BaSrZr2O6 [P4/mmm], +5.4% shear strain between [100] and [001] by r2SCAN+rVV10 => calculated E_g 3.51 eV
lanthanum lutetium oxide [No. 156], ε_biax = +0.8% in the (0001) plane by DFT (PBEsol) => strain energy per atom 1.424 meV per atom, average in-plane stress (σ_xx + σ_yy)/2 (tensile > 0) 2.163 GPa
Nd₂NiO₄ [No. 69], P = 10 GPa by r2SCAN meta-GGA => total magnetic moment per atom 0.00 μB per atom
CsCl-type AuZn, ε_biax = -1% in the (001) plane by DFT (PBE) => DOS within ~0.2 eV of E_F 0.244 states/eV per atom, ⟨v_F⟩ 14.52 10⁵ m/s, average in-plane stress (σ_xx + σ_yy)/2 (tensile > 0) 0.020 GPa
W2S3Te [P-3m1], P3m1 order with 5% unlike pairs by PBE+D3(BJ) => average volume per atom 18.9 Å3/atom
PtIrGe2 [Pmc21], +0.8% biaxial strain in the (001) plane by DFT (PBEsol) => average volume per atom 15.9 Å3/atom
ZrSi₃O₈ [No. 42], ε_biax = +1.5% in the (100) plane by CHGNet 0.3.0 (machine-learned potential) => strain energy per atom 3.571 meV per atom, average in-plane stress (σ_xx + σ_yy)/2 (tensile > 0) 1.827 GPa
rutile titanium(IV) oxide [No. 136] by DFT-LDA => arithmetic mean of the Voigt and Reuss shear moduli 112.0 GPa, Young's modulus E in the Hill approximation 291.7 GPa, c11 292.9 GPa, c12 222.5 GPa, c13 173.3 GPa, c33 521.7 GPa; vs measured: shear modulus = 111.5 GPa (polycrystal, 298 K, density 4250 kg/m3, read from graph), Young's modulus = 290 GPa (rutile), C11 = 271.43 GPa (rutile, single crystal, 298 K), C12 = 177.96 GPa (rutile, single crystal, 298 K), C13 = 146 GPa (rutile, 298 K), C33 = 479 GPa (rutile, single crystal)
gamma-CuI [F-43m], -2.25% biaxial strain in the (111) plane, other dimensions held by GFN1-xTB (tight binding) => calculated E_g 2.73 eV; vs measured: unstrained CuI (sphalerite, F-43m): band gap = 2.95 eV (298 K, direct)
ScPb₂SbO₆ [No. 123], ε_biax = +2.4% in the (100) plane by DFT (PBE) => average volume per atom 14.2 Å3/atom
L10 PtPd, (001) plane strained biaxially by -1.5%, remaining dimensions unchanged by vdW-DF-C09 (remark: without LO-TO splitting) => highest phonon wavenumber at q = 0 (without LO–TO splitting) 237 cm^-1
LiCl [P63mc], +1.5% shear strain between [0001] and [11-20] by DFT (PBEsol) => mean nearest-neighbour (NN) spacing 2.353 Å, distance from chlorine to the closest atom in its first coordination shell 2.353 Å, maximum distance from Cl to its first-shell neighbors 2.361 Å